amorphous In-Zn mixed oxide with a molar In-to-Zn ratio of 1:1, H on metal at an O vacancy holding one H (charge -1; with two electrons trapped on metals) by LAK on r2SCAN geometries (remark: such values missed their lab check, which had only other elements; a learned potential made the glass; most sites may ionize in a larger cell; some sites aren't minima in HSE06; most sites are probably less stable than at charge +1) => size of the quadrupole coupling C_Q of ²H (mean over the 6 sites where it's bonded to 2 Zn) 0.055 MHz
amorphous InGaZnO_x (In/Ga/Zn molar ratio 1/1/4), Zn atom (bonded to 4 O; 3.79 Å from the defect) at an O vacancy holding two H (charge +2; as one H on metal and a hydroxyl; the missing O was bonded to 1 In, 1 Ga and 2 Zn; nearest metals Ga at 1.9 Å, Zn at 2.0 Å, In at 2.6 Å, Ga at 3.3 Å and Zn at 3.5 Å) by HSE06 on r2SCAN geometries (remark: such values missed their lab check; a learned potential made the glass; the structure isn't a minimum in HSE06) => quadrupole coupling C_Q of ⁶⁷Zn 15.3 MHz
a 4-atom Ni cluster on Ir(111), unreacted with the surface by RPBE (remark: the same calculation in r2SCAN+rVV10 missed its lab check) => energy of the heaped or upright form less the flat-lying form 0.67 eV
cubic RuTi [#221], Ca_Ti center, element-rich limits at μi = μi(pure element) or where a vacancy formation energy reaches zero, other compounds neglected by PBEsol on r2SCAN geometries (remark: not checked against measurements; may not be converged with the cell's size) => solution energy (Ru-rich, Ca from bulk Ca) 1.30 eV, solution energy (Ti-rich, Ca from bulk Ca) 2.81 eV